DFT results

- LaNi<sub>2</sub>Ir<sub>3</sub> (space group P6/mmm, #191): r2SCAN ρ(300 K) for 8 nm × 8 nm wire from r2SCAN 33.1 μΩ·cm
- Hf<sub>2</sub>MoAl<sub>3</sub> (space group R-3m, #166): r2SCAN ρ(300 K) for 8 nm × 8 nm wire from r2SCAN 32.6 μΩ·cm